{"formula": "a-InGaZnO4 obtained at a quenching rate of 270 K ps⁻¹", "case": "O atom (bonded to 4 In; to 3 In without the defect; 3.35 Å from the defect) at an O vacancy (charge 0; the missing O was bonded to 1 In, 1 Ga and 2 Zn; nearest metals Ga at 1.5 Å, In at 1.9 Å, Zn at 2.2 Å, Zn at 2.5 Å and In at 3.5 Å)", "xc": "r²SCAN", "remark": "such values missed their lab check; a learned potential made the glass", "¹⁷O C_Q [MHz]": 3.04, "electric field gradient asymmetry parameter": 0.35}